Computed values

| Crystal | Space group | System | Method | Ionization potential [eV] |
|---|---|---|---|---|
| BaCu2S2 | Pnma | (001) surface, 10.2 Å film | hybrid DFT (HSE06) | 3.22 |
| ordered CdS₀.₂Se₀.₈ | I4̄m2, #119 | (100) facet, 4.3-Å-thick slab | HISS | 6.59 |